{"formula": "monoclinic Sn2Rb2Te3", "sg": "P21/c", "xc": "DFT-HSE06", "computed VBM–CBM gap [eV]": 1.52}
{"formula": "orthorhombic ScCuSrTe3", "sg": "Cmcm", "xc": "r²SCAN+rVV10", "enthalpy of formation [eV/atom]": -1.31}
{"formula": "monoclinic PtNi3Si4", "sg": "Pm", "xc": "DFT-r2SCAN", "ρ [g/cm^3]": 7.89, "energy relative to competing phases [meV/atom]": 8, "atomization energy per atom [eV/atom]": 5.31, "DOS at the Fermi level [per eV per atom]": 0.26}
{"formula": "orthorhombic InFe2Sc6", "sg": "Immm", "xc": "DFT-r2SCAN", "enthalpy of formation [eV/atom]": -0.17}
{"formula": "orthorhombic Ni4LaSi", "sg": "Cmmm", "xc": "DFT (LDA)", "atomic volume [A^3/atom]": 13.4}
{"formula": "rhombohedral SmTlS2", "sg": "R-3m", "xc": "DFT-HSE06", "remark": "4f levels left out", "computed VBM–CBM gap [eV]": 2.30}
{"formula": "hexagonal Hg2Th", "sg": "P63/mmc", "xc": "DFT-r2SCAN", "ρ [g/cm^3]": 13.55, "energy relative to competing phases [meV/atom]": -57, "atomization energy per atom [eV/atom]": 2.65, "DOS at the Fermi level [per eV per atom]": 0.26}
{"formula": "orthorhombic WNbB(151) surface", "sg": "Cmcm", "xc": "DFT-r2SCAN", "work function Φ [eV]": 3.94}
{"formula": "MnGe3S8F48", "sg": "C2/m", "xc": "DFT-HSE06", "computed VBM–CBM gap [eV]": 5.34}
{"formula": "FeZn", "sg": "P4/mmm", "case": "(101) surface", "xc": "DFT-r2SCAN", "work function Φ [eV]": 4.71}
{"formula": "CaMgGe", "sg": "Pnma", "case": "(101) surface", "xc": "RPBE", "N adsorption energy (RPBE) [eV]": -0.35}
{"formula": "Nb3Te", "sg": "Pm-3n", "xc": "DFT-PBEsol", "shear modulus μ [GPa]": 95, "Young's modulus [GPa]": 243}